First-principles data

Q: What does r2SCAN ΔSCF on r2SCAN+rVV10 geometries give for a C atom (in C2H7OSi; bonded to 3 H and Si; one of 2 alike) of the adsorbed product of the step O-SiMe2(NMe2)* + H2O → O-SiMe2(OH)* + HNMe2 (earlier: SiMe2(NMe2)2 binds at O-H and loses NMe2 as HNMe2) on hydroxylated α-Al$_2$O$_3$(0001) (15.3 bridging OH/nm²) (adsorbed at a surface density of 0.73 × 10¹⁴ per cm²) (remark: its lab check passed, but had no case like this; the product may have lower forms)?
A: The core-level C 1s binding energy (from the vacuum level of the adsorbate-free surface, calibrated to one measured line) is 288.44 eV.

Task: estimate the r2SCAN ΔSCF on r2SCAN+rVV10 geometries result for a C atom (bonded to 3 H and N; one of 4 alike) of intact adsorbed SiH2(NMe2)2 on clean RuAl(110) (adsorbed at a surface density of 1.00 × 10¹⁴ per cm²) (remark: its lab check passed, but had no case like this; at best metastable, as a reacted form is lower).
Answer: core-level C 1s binding energy (from the Fermi level, calibrated to one measured line) 285.12 eV

Task: estimate the PBEsol ΔSCF on r2SCAN+rVV10 geometries result for a C atom (in C5H5N; bonded to H and 2 C; one of 3 alike) of reacted pyridine (inserted into a surface Si-Si bond) on (2×1)-reconstructed Si(100) surface with each dimer atom capped by one F (adsorbed at a surface density of 0.85 × 10¹⁴ per cm²) (remark: other products may be lower).
Answer: core-level C 1s binding energy (from the vacuum level of the adsorbate-free surface, calibrated to one measured line) 290.17 eV

Q: What does RPBE ΔSCF on r2SCAN+rVV10 geometries give for a C atom (bonded to 3 H and N; C-N 1.46 Å) of intact adsorbed SiMe3(NMe2) on Ir(111)-(2×2) with 0.25 ML of O in fcc sites (adsorbed at a surface density of 0.98 × 10¹⁴ per cm²) (remark: its lab check passed, but had no case like this; at best metastable, as a reacted form is lower)?
A: The core-level C 1s binding energy (from the Fermi level, calibrated to one measured line) is 285.37 eV.

Q: What does HSE06 ΔSCF on r2SCAN+rVV10 geometries give for a C atom (in C2H6Al; bonded to 3 H and Al, and to Al of the surface) of reacted AlMe3 (split into C2H6Al (on Al and N) and CH3 (on Al)) on clean AlN(10$\bar{1}$0) (adsorbed at a surface density of 1.08 × 10¹⁴ per cm²) (remark: its lab check passed, but had no case like this; other products may be lower)?
A: The core-level C 1s binding energy (from the vacuum level of the adsorbate-free surface, calibrated to one measured line) is 288.96 eV.

Q: What does r2SCAN ΔSCF on r2SCAN+rVV10 geometries give for a C atom (bonded to 3 H and N; one of 8 alike) of gaseous tetrakis(dimethylamino)germane (Ge(NMe2)4) (isolated molecule)?
A: The core-level C 1s binding energy (from the vacuum level, calibrated to one measured line) is 290.98 eV, the core-level C 1s binding-energy shift (relative to C bonded to 4 H in gaseous CH4) is 0.14 eV, the initial-state part of the C 1s shift (relative to C bonded to 4 H in gaseous CH4) is 0.97 eV and the final-state (screening) part of the C 1s shift (relative to C bonded to 4 H in gaseous CH4) is -0.83 eV.

Q: What does HSE06 ΔSCF on r2SCAN+rVV10 geometries give for a C atom (bonded to 2 H, N and C) of gaseous N,N-dimethylpropylamine (NMe2Pr) (isolated molecular species)?
A: The core-level C 1s binding energy (from the vacuum level, calibrated to one measured line) is 291.08 eV and the core-level C 1s binding-energy shift (relative to C bonded to 4 H in gaseous CH4) is 0.24 eV.

Task: estimate the HSE06 ΔSCF on r2SCAN+rVV10 geometries result for a C atom (in C12H34HfN4; bonded to 2 H, N and C; one of 4 alike) of reacted Hf(NEtMe)4 (turned into C12H34HfN4 (with H2 from the slab, on O)) on α-cristobalite SiO2(101) with 4.9 single silanols per nm² (coverage 0.61 per nm²) (remark: its lab check passed, but had no case like this; other products may be lower).
Answer: core-level C 1s binding energy (from the vacuum level of the adsorbate-free surface, calibrated to one measured line) 291.94 eV

Task: estimate the r2SCAN ΔSCF on r2SCAN+rVV10 geometries result for a C atom (in C6H19N2Si, which has no bond to the surface; bonded to 3 H and Si; C-Si 1.84 Å) of reacted SiMe2(NMe2)2 (turned into C6H19N2Si (with H from the slab, with no bond to the surface)) on TiN(111), with a full layer of O in the places of the next N, and H on one O in three (coverage 1.08 per nm²) (remark: its lab check passed, but had no case like this; an idealized termination; other products may be lower; the hole is probably overscreened in this small cell; a charge-transfer final state, so the main line may lie higher).
Answer: core-level C 1s binding energy (from the Fermi level, calibrated to one measured line) 285.91 eV

Q: What does PBEsol ΔSCF on r2SCAN+rVV10 geometries give for a C atom (bonded to H, O and C, and to 2 W of the surface) of intact adsorbed MeCHO on uncovered (110) face of tungsten (adsorbed at a surface density of 0.88 × 10¹⁴ per cm²) (remark: its lab check passed, but had no case like this)?
A: The core-level C 1s binding energy (from the Fermi level, calibrated to one measured line) is 285.85 eV.

Q: What does r2SCAN ΔSCF on r2SCAN+rVV10 geometries give for a C atom (bonded to 2 H, C and P) of intact adsorbed BuPO3H2 on hydroxylated monoclinic HfO$_2$($\bar{1}$11) surface (2.3 terminal OH/nm², 2.3 bridging OH/nm²) (adsorbed at a surface density of 0.76 × 10¹⁴ per cm²) (remark: its lab check passed, but had no case like this; at best metastable, as a reacted form is lower)?
A: The core-level C 1s binding energy (from the vacuum level of the adsorbate-free surface, calibrated to one measured line) is 290.20 eV.

Task: estimate the PBEsol ΔSCF on r2SCAN+rVV10 geometries result for a C atom (in C2H5Zn; bonded to 3 H and C) of reacted ZnEt2 (split into C2H5Zn (on As) and C2H5 (on Ga)) on bare GaAs(110) (coverage 0.74 per nm²) (remark: its lab check passed, but had no case like this; other products may be lower).
Answer: core-level C 1s binding energy (from the vacuum level of the adsorbate-free surface, calibrated to one measured line) 289.31 eV

Q: What does PBEsol ΔSCF on r2SCAN+rVV10 geometries give for a C atom (bonded to 3 H and C) of intact adsorbed EtSH on Ru(0001) surface with a 1/4 ML p(2×2) oxygen adlayer in hcp hollow sites (adsorbed at a surface density of 0.99 × 10¹⁴ per cm²) (remark: its lab check passed, but had no case like this)?
A: The core-level C 1s binding energy (from the Fermi level, calibrated to one measured line) is 284.67 eV.

Task: estimate the RPBE ΔSCF on r2SCAN+rVV10 geometries result for a C atom (bonded to 3 H and Si; one of 3 alike) of intact adsorbed SiMe3(NMe2) on uncovered (111) face of rhodium (adsorbed at a surface density of 1.01 × 10¹⁴ per cm²) (remark: its lab check passed, but had no case like this).
Answer: core-level C 1s binding energy (from the Fermi level, calibrated to one measured line) 284.00 eV

Q: What does RPBE ΔSCF on r2SCAN+rVV10 geometries give for a C atom (bonded to 3 H and Si; one of 3 alike) of intact adsorbed SiMe3Cl on uncovered (110) face of molybdenum (adsorbed at a surface density of 0.89 × 10¹⁴ per cm²) (remark: its lab check passed, but had no case like this; at best metastable, as a reacted form is lower)?
A: The core-level C 1s binding energy (from the Fermi level, calibrated to one measured line) is 284.47 eV.

Q: What does PBEsol ΔSCF on r2SCAN+rVV10 geometries give for a C atom (bonded to H, C and N; one of 2 alike) of gaseous 1,3-dimethylimidazol-2-ylidene (IMe) (isolated molecular species)?
A: The core-level C 1s binding energy (from the vacuum level, calibrated to one measured line) is 290.97 eV and the core-level C 1s binding-energy shift (relative to C bonded to 4 H in gaseous CH4) is 0.13 eV.

Task: estimate the r2SCAN ΔSCF on r2SCAN+rVV10 geometries result for a C atom (in CH3Al; bonded to 3 H and Al) of reacted AlHMe2 (split into CH4Al (on Ni and Si) and CH3 (on Si)) on bare (010) surface of NiSi (space group Pnma, b < a and b < c) (adsorbed at a surface density of 0.89 × 10¹⁴ per cm²) (remark: its lab check passed, but had no case like this; the thin slab distorts; the surface is metastable, as it has a lower form; other products may be lower).
Answer: core-level C 1s binding energy (from the Fermi level, calibrated to one measured line) 282.89 eV

Q: What does r2SCAN ΔSCF on r2SCAN+rVV10 geometries give for a C atom (bonded to H and 2 C; one of 3 alike) of intact adsorbed MgCp2 on β-Si$_3$N$_4$(0001) (6.0 NH$_2$/nm², 6.0 NH/nm²) (adsorbed at a surface density of 0.67 × 10¹⁴ per cm²) (remark: its lab check passed, but had no case like this; partly dissociated, with a bond stretched by over 18%)?
A: The core-level C 1s binding energy (from the vacuum level of the adsorbate-free surface, calibrated to one measured line) is 287.55 eV.

Task: estimate the r2SCAN ΔSCF on r2SCAN+rVV10 geometries result for a C atom (bonded to 3 H and N; one of 4 alike) of intact adsorbed SiMe2(NMe2)2 on InGaZnO$_4$ (amorphous, bare surface) (adsorbed at a surface density of 0.86 × 10¹⁴ per cm²) (remark: its lab check passed, but had no case like this; one small patch, and a learned potential made the glass).
Answer: core-level C 1s binding energy (from the vacuum level of the adsorbate-free surface, calibrated to one measured line) 291.94 eV

Q: What does HSE06 ΔSCF on r2SCAN+rVV10 geometries give for a C atom (in CH3; bonded to 3 H, and to Ge of the surface) of reacted AlMe3 (split into C2H6Al (on Ge) and CH3 (on Ge)) on adsorbate-free Ge(100) with buckled Ge-Ge dimers in a p(2×2) arrangement (adsorbed at a surface density of 0.78 × 10¹⁴ per cm²) (remark: its lab check passed, but had no case like this; other products may be lower)?
A: The core-level C 1s binding energy (from the vacuum level of the adsorbate-free surface, calibrated to one measured line) is 288.56 eV.

Task: estimate the PBEsol ΔSCF on r2SCAN+rVV10 geometries result for a C atom (in C6H18N3O3Zr; bonded to 2 H, N and O) of the adsorbed product of the step O-Zr(NMe2)3* + O3 → O-Zr(NMe2)2(NMeCH2-OOOH)* (earlier: Zr(NMe2)4 binds at O-H and loses NMe2 as HNMe2) on hydroxylated ($\bar{1}$11) surface of monoclinic ZrO$_2$ with 4.5 bridging OH groups per nm² (adsorbed at a surface density of 0.75 × 10¹⁴ per cm²) (remark: its lab check passed, but had no case like this; the product may have lower forms).
Answer: core-level C 1s binding energy (from the vacuum level of the adsorbate-free surface, calibrated to one measured line) 291.68 eV

Q: What does r2SCAN ΔSCF on r2SCAN+rVV10 geometries give for a C atom (bonded to 3 H and Si; one of 2 alike) of intact adsorbed SiMe2(NMe2)2 on clean CoSi$_2$(111) surface with Si–Co–Si trilayer termination (adsorbed at a surface density of 0.91 × 10¹⁴ per cm²) (remark: its lab check passed, but had no case like this; the hole is probably overscreened in this small cell)?
A: The core-level C 1s binding energy (from the Fermi level, calibrated to one measured line) is 284.93 eV.

Q: What does r2SCAN ΔSCF on r2SCAN+rVV10 geometries give for a C atom (in C6H18HfN3; bonded to 3 H and N; one of 6 alike) of the adsorbed product of the step Hf(NMe2)4 → Hf(NMe2)3* + NMe2* on clean InP(110) (adsorbed at a surface density of 0.68 × 10¹⁴ per cm²) (remark: its lab check passed, but had no case like this; the product may have lower forms)?
A: The core-level C 1s binding energy (from the vacuum level of the adsorbate-free surface, calibrated to one measured line) is 290.94 eV.

Task: estimate the PBEsol ΔSCF on r2SCAN+rVV10 geometries result for a C atom (bonded to H, 2 C and In; one of 5 alike) of gaseous (cyclopentadienyl)indium (InCp) (isolated molecular species) (remark: its lab check passed, but lacked some of these elements).
Answer: core-level C 1s binding energy (from the vacuum level, calibrated to one measured line) 289.97 eV and core-level C 1s binding-energy shift (relative to C bonded to 4 H in gaseous CH4) -0.87 eV

Q: What does RPBE ΔSCF on r2SCAN+rVV10 geometries give for a C atom (bonded to H, N and 2 C; one of 6 alike) of gaseous tris(N,N'-diisopropylformamidinato)indium (In(iPr-fmd)3) (isolated molecule) (remark: its lab check passed, but lacked some of these elements)?
A: The core-level C 1s binding energy (from the vacuum level, calibrated to one measured line) is 290.79 eV and the core-level C 1s binding-energy shift (relative to C bonded to 4 H in gaseous CH4) is -0.05 eV.

Task: estimate the PBEsol ΔSCF on r2SCAN+rVV10 geometries result for a C atom (bonded to 3 H and In; one of 2 alike) of gaseous isopropoxodimethylindium (InMe2(OiPr)) (isolated molecular species) (remark: its lab check passed, but lacked some of these elements).
Answer: core-level C 1s binding energy (from the vacuum level, calibrated to one measured line) 289.86 eV and core-level C 1s binding-energy shift (relative to C bonded to 4 H in gaseous CH4) -0.98 eV

Task: estimate the PBEsol ΔSCF on r2SCAN+rVV10 geometries result for a C atom (bonded to 3 H and C; 3.7 Å above the adsorbate-free surface's top heavy atom) of intact adsorbed iPrOH on clean NiAl(110) (adsorbed at a surface density of 1.08 × 10¹⁴ per cm²) (remark: its lab check passed, but had no case like this; the hole is probably overscreened in this small cell).
Answer: core-level C 1s binding energy (from the Fermi level, calibrated to one measured line) 285.45 eV